| crystal | space group | functional | remark | result |
|---|---|---|---|---|
| BaSrHf2O6 | I-42m | DFT (PBE) | - | me* 0.64 m_0 |
| InGaAlAs3 | Imm2 | DFT (PBE) | without LO-TO splitting | highest phonon wavenumber at q = 0 (without LO–TO splitting) 348 1/cm |